{"formula": "PtFeZr2Sb2", "sg": "No. 122", "case": "neutral missing Pt atom, vs. pure elements, 24 atoms/cell", "xc": "DFT-HSE06", "remark": "doubtful: it includes the strain energy of another functional's geometry", "formation energy [eV]": 3.11}